Mn2Fe3Pt2Ni (Pmm2) by r²SCAN (remark: not the ground state) => heat of formation -0.3 eV/atom